First-principles data

According to PBEsol, a Ti dopant on a Cu site ($\mathrm{Ti_{Cu}}$) in stannite Cu$_{2}$ZnGeSe$_{4}$ (on 1 of 8 sublattice sites) (remark: doubtful) has a total spin moment m$_{s}$ of the cell of 0.409 μ_B and a largest atomic spin magnetic moment of 0.218 μ_B.